First-principles data

1. free-standing (110) film of 10 cation layers cut from zinc blende (F-43m) ZnO, indexed with a = 4.5 Å, b = 4.5 Å, c = 4.5 Å, (2×2) slab, each surface with 6 adsorbed H₂O per 58 Å²: PBEsol on r2SCAN+rVV10 geometries (remark: not checked against measurements) energy relative to bulk wurtzite (P63mc) and isolated H₂O at 0 K -112.7 meV per cation, parent-phase energy above bulk wurtzite (P63mc) 13.9 meV per cation
2. o-hafnium(IV) oxide (Pca2₁, No. 29), Y_Hf-Hᵢ associate, lowest-energy structure taken separately for each charge: DD-r2SCAN (remark: not checked against measurements) ε(0/2−) − Ev 4.49 eV, linear pressure coefficient of ε(0/-2) − E_VBM 7 meV/GPa, pressure dependence of the (0/-2) level depth below EC, d(EC − ET)/dP 5 meV/GPa